DFT results

| crystal | space group | case | functional | longest Fe bond length in the first coordination shell [angstrom] | average Poisson strain [%] |
|---|---|---|---|---|---|
| FeCoPdNi | Pmmm | -3% axial strain in the [100] direction | PBEsol | 2.604 | 1.250 |